First-principles data

| compound | system | theory | Fermi contact hyperfine coupling a_iso of ¹⁷O [MHz] | axial component of the ¹⁷O hyperfine tensor, (A∥ − A_iso)/2 [MHz] | e²qQ/h for ¹⁷O [MHz] | Voronoi spin population of the atom [electrons] |
|---|---|---|---|---|---|---|
| m-HfO2 | Cu_i-Ca_Hf pair, charge +2, spin 1/2, about C1 symmetry, nucleus: O with 2 Hf at 2.07 to 2.10 Å, 1 O at 2.30 Å and 1 Ca at 2.37 Å, with the most spin | PBEsol on HSE06 geometries | -34.8 | -65.7 | -6.85 | 0.433 |